{"compound": "bare (-111) surface of monoclinic HfO2", "system": "O atom (bonded to C, and to Hf of the surface; O-C 1.17 Å, O-surface Hf 2.41 Å; one of 2 alike) of intact adsorbed W(CO)6, coverage 0.76 per nm²", "method": "r2SCAN on r2SCAN+rVV10 geometries", "Bader effective charge of oxygen in the ground state [e]": -1.23, "final-state Bader charge of O, including the core-hole charge [e]": -0.76, "adsorbate Bader electron gain in the core-hole state (overstates charge transfer)": 0.15, "spread of initial-state O 1s binding-energy shifts over like sites (maximum minus minimum) [eV]": 0.07}